DFT results

PET-OMat-S (machine-learned potential) predicts that FeNiPdPt (No. 47) has a bulk modulus B_0 of 141 GPa. SevenNet-0 (machine-learned potential) gives GePt2SiTi2 (No. 31) a bulk modulus B_0 of 156 GPa. PET-OMAD-S+D3(BJ) (machine-learned potential) predicts that Cd3Bi2S2Cl8 (C2/m) has a bulk modulus B_0 of 36 GPa. SevenNet-l3i5 (machine-learned potential) gives GeRu8Si7 (No. 146) a bulk modulus B_0 of 126 GPa. SevenNet-l3i5 (machine-learned potential) predicts that Ge5Si3Sn2 (No. 160) has a bulk modulus B_0 of 68 GPa. EAM (force field) gives CoNi2Pd3 (No. 38) a bulk modulus B_0 of 161 GPa. EAM (force field) predicts that FeNi2Pt (No. 166) has a bulk modulus B_0 of 162 GPa. PET-OMat-S (machine-learned potential) gives Cu2Co5Ni (P4/mmm) a bulk modulus B_0 of 174 GPa.